Computed values

At the r²SCAN level, GaTi2ZrC (space group P4/mmm) shows an elastic constant C11 of 326 GPa, an elastic constant C12 of 86.4 GPa, an elastic constant C13 of 56.9 GPa, an elastic constant C33 of 317 GPa, an elastic constant C44 of 58.9 GPa and an elastic constant C66 of 106 GPa. At the r²SCAN level, Cu2Zn (space group Cmcm) shows a bulk modulus of 144 GPa. According to r2SCAN+rVV10, Ba5Ga2Se8 (space group Cmce) has an atomic volume of 29.9 Å³/atom. According to r²SCAN, CuNiPdSe4 (space group Imma) has a ρλ along the worst axis of 30.5 ×10⁻¹⁶ Ω m² and a spin polarization of the current of 59 %. At the r²SCAN level, AlMnY (space group Pnma) shows a ρλ along the worst axis of 57.4 ×10⁻¹⁶ Ω m². At the r2SCAN+U+rVV10 level, CuAg4Cl8 (space group C2/m) shows a magnetization M of 0.00 Bohr magnetons per atom. According to r²SCAN, RhCa4 (space group I41/amd) has a 450 nm reflectance of 48 %, a 550 nm reflectance of 50 %, a 633 nm reflectance of 59 % and a 650 nm reflectance of 61 %. According to r²SCAN, Co9TbSi2 (space group I41/amd) (remark: 4f moments left out) has a d ln μ/d ln V of the magnetic moment μ of 1.18 and a bulk modulus B of 150 GPa.